Simulation summary

Calculations on an O atom (bonded to 2 In and 1 Ga; 3.54 Å from the defect) at an O vacancy (charge +2; the missing O was bonded to 4 In; nearest metals In at 2.0 Å, In at 2.2 Å, In at 2.3 Å, In at 3.0 Å and Ga at 3.2 Å) in amorphous indium gallium oxide with an atomic In:Ga ratio of 3:1 with HSE06 on r2SCAN geometries (remark: such values missed their lab check; a learned potential made the glass) yield a ¹⁷O quadrupole coupling C_Q (eQV_zz/h) of 5.18 MHz.
With LAK on r2SCAN geometries, we obtain for an O atom (bonded to 1 In and 2 Zn; 1.71 Å from the defect) at interstitial H (charge +1; as a hydroxyl; nearest metals Zn at 2.3 Å, Ga at 2.4 Å, Zn at 2.4 Å, In at 2.6 Å and Zn at 2.7 Å) in amorphous InGaZnO4 (cooled at 3 K/ps) (remark: such values missed their lab check; a learned potential made the glass) a ¹⁷O quadrupole coupling C_Q (eQV_zz/h) of 4.23 MHz.
Calculations on an O atom (bonded to 1 Ga and 3 Zn at 1.90 to 2.08 Å) in a-In–Ga–Zn–O with cation ratio In:Ga:Zn = 2:1:2 (undefected host, quenched structure no. 1) with r2SCAN with semicore states (remark: such values missed their lab check; a learned potential made the glass) yield a ¹⁷O quadrupole coupling C_Q (eQV_zz/h) of -2.52 MHz.
With r2SCAN with semicore states, we obtain for an O atom (bonded to 3 Ga at 1.84 to 2.03 Å) (the lower in coupling of 2 such) in amorphous Ga2O3 (defect-free, quenched sample 1) (remark: such values missed their lab check; a learned potential made the glass) a ¹⁷O quadrupole coupling C_Q (eQV_zz/h) of 4.05 MHz.
With LAK on r2SCAN geometries, we obtain for an O atom (bonded to 1 In and 2 Zn; 3.29 Å from the defect) at an O vacancy (charge +2; the missing O was bonded to 2 Ga and 1 Zn; nearest metals Zn at 2.1 Å, Ga at 2.7 Å, Ga at 2.9 Å, Ga at 3.3 Å and Ga at 3.3 Å) in a-In–Ga–Zn–O with cation ratio In:Ga:Zn = 1:2:1 (remark: such values missed their lab check; a learned potential made the glass; includes a lasting rearrangement of the glass) a ¹⁷O quadrupole coupling C_Q (eQV_zz/h) of 4.51 MHz.
Calculations on an O atom (bonded to 4 Zn; 3.51 Å from the defect) at interstitial H (charge +1; as a hydroxyl; nearest metals Zn at 2.5 Å, Zn at 2.5 Å, Zn at 2.5 Å, Zn at 2.6 Å and Zn at 2.7 Å) in amorphous In-Zn oxide (In:Zn = 1:5) with HSE06 on r2SCAN geometries (remark: such values missed their lab check; a learned potential made the glass) yield a ¹⁷O quadrupole coupling C_Q (eQV_zz/h) of -2.46 MHz.
Calculations on an O atom (bonded to 1 In, 2 Ga and 1 Zn; to 1 In and 2 Ga without the defect; 3.32 Å from the defect) at an O vacancy (charge 0; the missing O was bonded to 1 In, 1 Ga and 2 Zn; nearest metals In at 1.5 Å, Zn at 2.2 Å, Zn at 2.3 Å, Ga at 2.7 Å and Zn at 3.5 Å) in a-In–Ga–Zn–O with cation ratio In:Ga:Zn = 1:1:2 with HSE06 on r2SCAN geometries (remark: such values missed their lab check; a learned potential made the glass) yield a ¹⁷O quadrupole coupling C_Q (eQV_zz/h) of 3.33 MHz.
Calculations on an O atom (bonded to 3 In and 1 Ga; 3.26 Å from the defect) at an O vacancy holding one H (charge +1; as H on metal; the missing O was bonded to 2 In, 1 Ga and 1 Zn; nearest metals In at 2.0 Å, In at 2.2 Å, Ga at 2.3 Å, Zn at 2.9 Å and Ga at 3.3 Å) in a-In–Ga–Zn–O with cation ratio In:Ga:Zn = 3:1:2 with r²SCAN (remark: such values missed their lab check; a learned potential made the glass; the sign means little, as η is near 1) yield a ¹⁷O quadrupole coupling C_Q (eQV_zz/h) of 3.48 MHz and an electric-field-gradient (EFG) asymmetry η of 0.98.
Calculations on an O atom (bonded to 1 In and 3 Zn; 3.32 Å from the defect) at an O vacancy (charge 0; the missing O was bonded to 2 In and 2 Zn; nearest metals In at 1.7 Å, Zn at 2.3 Å, In at 2.5 Å, Zn at 2.6 Å and Zn at 3.1 Å) in amorphous In-Zn oxide (In:Zn = 1:3) with LAK on r2SCAN geometries (remark: such values missed their lab check; a learned potential made the glass; it may ionize in a larger cell; includes a lasting rearrangement of the glass) yield a ¹⁷O quadrupole coupling C_Q (eQV_zz/h) of -1.69 MHz.
Calculations on an O atom (bonded to 1 Ga and 2 Zn; 2.59 Å from the defect) at interstitial H (charge -1; as a hydroxyl; nearest metals Zn at 2.1 Å, Zn at 2.3 Å, Ga at 2.3 Å, In at 2.7 Å and In at 3.0 Å) in amorphous In-Ga-Zn oxide (In:Ga:Zn = 2:1:1) with LAK on r2SCAN geometries (remark: such values missed their lab check; a learned potential made the glass; it may ionize in a larger cell; metals trap two of the electrons, and in HSE06 such forms are almost never as stable as charge +1; the sign means little, as η is near 1) yield a ¹⁷O quadrupole coupling C_Q (eQV_zz/h) of -4.46 MHz.
Calculations on an O atom (neighbours Ga at 1.81 Å (which has 4 O), Zn at 1.91 Å (4 O), Zn at 1.93 Å (4 O); 3.76 Å from the defect) at an O vacancy (charge 0; the missing O was bonded to 2 Ga and 1 Zn; nearest metals Ga at 1.6 Å, Ga at 1.6 Å, Zn at 2.9 Å, Zn at 3.4 Å and Zn at 3.4 Å) in amorphous gallium zinc oxide with an atomic Ga:Zn ratio of 1:2 with LAK on r2SCAN geometries (remark: such values missed their lab check; a learned potential made the glass; includes a lasting rearrangement of the glass) yield a ¹⁷O quadrupole coupling C_Q (eQV_zz/h) of 5.25 MHz and an electric-field-gradient (EFG) asymmetry η of 0.16.
With HSE06 on r2SCAN geometries, we obtain for an O atom (bonded to 3 In and 1 Ga; 3.48 Å from the defect) at an O vacancy holding one H (charge -1; as H on metal; the missing O was bonded to 3 In and 1 Ga; nearest metals Ga at 1.4 Å, In at 2.0 Å, In at 2.5 Å, In at 3.6 Å and Ga at 3.9 Å) in amorphous In-Ga-Zn oxide (In:Ga:Zn = 3:1:1) (remark: such values missed their lab check; a learned potential made the glass; metals trap two of the electrons, and in HSE06 such forms are almost never as stable as charge +1) a ¹⁷O quadrupole coupling C_Q (eQV_zz/h) of 2.00 MHz.
Calculations on an O atom (bonded to 1 Ga and 3 Zn; 3.24 Å from the defect) at interstitial H (charge -1; as a hydroxyl; nearest metals Zn at 2.4 Å, Zn at 2.4 Å, In at 2.6 Å, Zn at 2.7 Å and Zn at 2.7 Å) in a-In–Ga–Zn–O with cation ratio In:Ga:Zn = 1:3:6 with r²SCAN (remark: such values missed their lab check; a learned potential made the glass; metals trap two of the electrons, and in HSE06 such forms are almost never as stable as charge +1) yield a ¹⁷O quadrupole coupling C_Q (eQV_zz/h) of 2.31 MHz and an electric-field-gradient (EFG) asymmetry η of 0.54.
With r2SCAN with semicore states, we obtain for an O atom (bonded to 1 In, 2 Ga and 1 Zn at 1.92 to 2.43 Å) in a-In–Ga–Zn–O with cation ratio In:Ga:Zn = 2:3:1 (undefected host, quenched structure no. 1) (remark: such values missed their lab check; a learned potential made the glass) a ¹⁷O quadrupole coupling C_Q (eQV_zz/h) of 3.58 MHz.
With LAK on r2SCAN geometries, we obtain for an O atom (bonded to 2 In and 2 Zn at 1.95 to 2.40 Å) in a-In–Ga–Zn–O with cation ratio In:Ga:Zn = 5:1:3 (undefected host, quenched structure no. 4) (remark: such values missed their lab check; a learned potential made the glass) a ¹⁷O quadrupole coupling C_Q (eQV_zz/h) of 2.44 MHz.
With LAK on r2SCAN geometries, we obtain for an O atom (bonded to 2 In and 1 Ga at 1.82 to 2.08 Å) in a-In–Ga–Zn–O with cation ratio In:Ga:Zn = 10:1:1 (undefected host, quenched structure no. 2) (remark: such values missed their lab check; a learned potential made the glass) a ¹⁷O quadrupole coupling C_Q (eQV_zz/h) of 4.63 MHz.
Calculations on an O atom (bonded to 2 In and 1 Ga; 2.65 Å from the defect) at an O vacancy holding one H (charge -1; as H on metal; the missing O was bonded to 4 In; nearest metals In at 2.0 Å, In at 2.1 Å, In at 2.2 Å, In at 2.8 Å and Ga at 3.3 Å) in amorphous indium gallium oxide with an atomic In:Ga ratio of 1:2 with LAK on r2SCAN geometries (remark: such values missed their lab check; a learned potential made the glass; metals trap two of the electrons, and in HSE06 such forms are almost never as stable as charge +1) yield a ¹⁷O quadrupole coupling C_Q (eQV_zz/h) of 4.51 MHz.
With LAK on r2SCAN geometries, we obtain for an O atom (bonded to 2 In and 1 Ga at 1.82 to 2.16 Å) in amorphous indium gallium oxide with an atomic In:Ga ratio of 1:1 (undefected host, quenched structure no. 2) (remark: such values missed their lab check; a learned potential made the glass) a ¹⁷O quadrupole coupling C_Q (eQV_zz/h) of 4.79 MHz.